Calculated properties

Compound	Case	Theory	Wiberg bond order from Zn to the ligand's thiol S	Minimum Zn–water Wiberg bond order	Largest Wiberg index between zinc and any aqua ligand
[Zn(CH3S)(H2O)4]+ in aqueous media	distorted trigonal bipyramidal, singlet, ligand bound by 1 thiol S; ligand, in any protonation state: methanethiolate	ωB97M-V/SMD//B3LYP-D4 with no outer waters	0.41	0.07	0.11